First-principles data

According to r2SCAN meta-GGA, trigonal AcInAlH (space group P3m1) has a formation energy per atom of -0.6 eV/atom.
At the r2SCAN+rVV10, from the Fermi surface level, trigonal In₅N₃ (space group P3m1) shows an average unscreened plasma frequency of 3.75 eV.
According to r2SCAN meta-GGA, NaLiAs2S4 (space group Pc) has a magnetic moment of 0.0 μB per atom.
According to r2SCAN+rVV10, orthorhombic BiSeCl (bismuth selenochloride) (space group Pnma) has a crystallographic density Dx of 6.63 g/cm3, a formation energy with respect to competing phases of 70 meV atom⁻¹ and an atomization energy per atom of 2.94 eV/atom.